Simulation summary

According to DFT-r2SCAN, Y2O2Te [I4/mmm] has an electron occupation of the 5p subshell per tellurium atom of 4.8 and a band center ε_5p − E_VBM of occupied Te states of -2.02 eV.
According to DFT-r2SCAN, RhPd3Sn2 [Pmc21] has an electron occupation of the 4d subshell per palladium atom of 9.4, a band center ε_4d − EF of occupied Pd states of -3.24 eV, an electron occupation of the 4d subshell per rhodium atom of 8.5, a band center ε_4d − EF of occupied Rh states of -2.16 eV, an electron occupation of the 5s subshell per tin atom of 1.3 and a band center ε_5s − EF of occupied Sn states of -8.29 eV.
At the DFT-r2SCAN level, PbPt(PO4)2 [C2/m] shows an electron occupation of the 3p subshell per phosphorus atom of 1.1, a band center ε_3p − E_VBM of occupied P states of -5.87 eV, an electron occupation of the 2p subshell per oxygen atom of 5.0 and a band center ε_2p − E_VBM of occupied O states of -3.81 eV.
According to r2SCAN+rVV10, Tl3CeBi2Se6 [C2/m] has an electron occupation of the 6s subshell per bismuth atom of 2.0, a band center ε_6s − E_VBM of occupied Bi states of -11.06 eV, an electron occupation of the 6p subshell per bismuth atom of 2.3, an electron occupation of the 4p subshell per selenium atom of 4.6 and a band center ε_4p − E_VBM of occupied Se states of -2.90 eV.
According to r2SCAN+rVV10, C24H28O11S2 [C2] has an electron occupation of the 3p subshell per sulfur atom of 1.4 and a band center ε_3p − E_VBM of occupied S states of -6.68 eV.
At the r2SCAN+rVV10 level, RbK2AlAs2 [Ibam] shows an electron occupation of the 4p subshell per rubidium atom of 6.0, a band center ε_4p − E_VBM of occupied Rb states of -12.44 eV, an electron occupation of the 3p subshell per potassium atom of 6.0, a band center ε_3p − E_VBM of occupied K states of -14.80 eV, an electron occupation of the 3p subshell per aluminum atom of 1.9 and an electron occupation of the 4s subshell per arsenic atom of 1.6.
At the DFT-r2SCAN level, rock-salt ScS [Fm-3m] shows an electron occupation of the 3d subshell per scandium atom of 2.0, an electron occupation of the 3p subshell per sulfur atom of 4.8 and a band center ε_3p − EF of occupied S states of -5.70 eV.
According to r2SCAN+rVV10, RbTl2TaI8 [P2/m] has an electron occupation of the 5p subshell per iodine atom of 5.2 and a band center ε_5p − E_VBM of occupied I states of -2.17 eV.
According to r2SCAN+rVV10, SrRhBi2 [P4/nmm] has an electron occupation of the 4d subshell per rhodium atom of 8.5, a band center ε_4d − EF of occupied Rh states of -2.52 eV, an electron occupation of the 6s subshell per bismuth atom of 1.8, a band center ε_6s − EF of occupied Bi states of -11.05 eV, an electron occupation of the 6p subshell per bismuth atom of 3.6 and a band center ε_6p − EF of occupied Bi states of -2.69 eV.
According to r2SCAN+rVV10, Cs2PdWSe4 [Fddd] has an electron occupation of the 5p subshell per cesium atom of 6.0, a band center ε_5p − E_VBM of occupied Cs states of -8.90 eV, an electron occupation of the 4d subshell per palladium atom of 9.2, a band center ε_4d − E_VBM of occupied Pd states of -2.40 eV, an electron occupation of the 5d subshell per tungsten atom of 4.8 and a band center ε_5d − E_VBM of occupied W states of -3.52 eV.
According to DFT-r2SCAN, Sc6AlSn2 [P-62m] has an electron occupation of the 3d subshell per scandium atom of 1.8, a band center ε_3d − EF of occupied Sc states of -1.29 eV, an electron occupation of the 3p subshell per aluminum atom of 2.9, a band center ε_3p − EF of occupied Al states of -1.68 eV, an electron occupation of the 5s subshell per tin atom of 1.4 and a band center ε_5s − EF of occupied Sn states of -7.64 eV.
According to DFT-r2SCAN, La8CoNi2Ir [P2/m] has an electron occupation of the 5d subshell per lanthanum atom of 2.2, a band center ε_5d − EF of occupied La states of -1.68 eV, an electron occupation of the 4f subshell per lanthanum atom of 0.2, a band center ε_4f − EF of occupied La states of -1.76 eV, an electron occupation of the 3d subshell per cobalt atom of 7.9 and a band center ε_3d − EF of occupied Co states of -1.77 eV.
According to DFT-r2SCAN, AlS [Pnnm] has an electron occupation of the 3p subshell per aluminum atom of 1.7, an electron occupation of the 3p subshell per sulfur atom of 4.7 and a band center ε_3p − E_VBM of occupied S states of -3.48 eV.
At the DFT-r2SCAN level, TlCoPuS3 [P21/m] shows an electron occupation of the 6s subshell per thallium atom of 1.9, a band center ε_6s − E_VBM of occupied Tl states of -4.93 eV, an electron occupation of the 6p subshell per thallium atom of 0.8, an electron occupation of the 3d subshell per cobalt atom of 7.6, a band center ε_3d − E_VBM of occupied Co states of -2.51 eV and an electron occupation of the 6d subshell per plutonium atom of 2.2.
At the DFT-r2SCAN level, YFeNiSi2 [I-4m2] shows an electron occupation of the 4d subshell per yttrium atom of 2.2, a band center ε_4d − EF of occupied Y states of -2.80 eV, an electron occupation of the 3d subshell per iron atom of 7.0, a band center ε_3d − EF of occupied Fe states of -2.06 eV, an electron occupation of the 3d subshell per nickel atom of 8.9 and a band center ε_3d − EF of occupied Ni states of -2.34 eV.
At the DFT-r2SCAN level, HfAuGa [F-43m] shows an electron occupation of the 4p subshell per gallium atom of 2.7 and a band center ε_4p − E_VBM of occupied Ga states of -2.40 eV.
At the r2SCAN+rVV10 level, Cs3Hg2Cl2F5 [I4/mmm] shows an electron occupation of the 2p subshell per fluorine atom of 5.8 and a band center ε_2p − E_VBM of occupied F states of -2.39 eV.
According to r2SCAN+U, ZnCrF6 [R-3] has an electron occupation of the 3d subshell per zinc atom of 9.9, a band center ε_3d − E_VBM of occupied Zn states of -3.30 eV, an electron occupation of the 3d subshell per chromium atom of 3.6, a band center ε_3d − E_VBM of occupied Cr states of -3.28 eV, an electron occupation of the 2p subshell per fluorine atom of 5.6 and a band center ε_2p − E_VBM of occupied F states of -3.20 eV.
According to DFT-r2SCAN, Ca2PtZn6 [P-3m1] has an electron occupation of the 5d subshell per platinum atom of 9.4, a band center ε_5d − EF of occupied Pt states of -3.33 eV, an electron occupation of the 3d subshell per zinc atom of 10 and a band center ε_3d − EF of occupied Zn states of -7.55 eV.
According to r2SCAN+U, Cs3Mg2PuBr9 [P-3m1] has an electron occupation of the 4p subshell per bromine atom of 5.6 and a band center ε_4p − E_VBM of occupied Br states of -5.03 eV.
At the DFT-r2SCAN level, La2IrPtZn [P4/nmm] shows an electron occupation of the 5d subshell per platinum atom of 9.1, a band center ε_5d − EF of occupied Pt states of -3.27 eV, an electron occupation of the 3d subshell per zinc atom of 10 and a band center ε_3d − EF of occupied Zn states of -7.48 eV.
At the DFT-r2SCAN level, Sr2PtGa7 [P-4m2] shows an electron occupation of the 5d subshell per platinum atom of 9.1, a band center ε_5d − EF of occupied Pt states of -3.19 eV, an electron occupation of the 4s subshell per gallium atom of 1.1, a band center ε_4s − EF of occupied Ga states of -6.64 eV, an electron occupation of the 4p subshell per gallium atom of 2.3 and a band center ε_4p − EF of occupied Ga states of -3.32 eV.
At the r2SCAN+rVV10 level, RbBiCdSe3 [P21/m] shows an electron occupation of the 4p subshell per rubidium atom of 6.0, a band center ε_4p − E_VBM of occupied Rb states of -10.45 eV, an electron occupation of the 6s subshell per bismuth atom of 2.0, a band center ε_6s − E_VBM of occupied Bi states of -9.81 eV, an electron occupation of the 6p subshell per bismuth atom of 2.3 and an electron occupation of the 4d subshell per cadmium atom of 10.
At the r2SCAN+rVV10 level, Cs2NbI4F2 [I4/mmm] shows an electron occupation of the 2p subshell per fluorine atom of 5.5 and a band center ε_2p − E_VBM of occupied F states of -5.61 eV.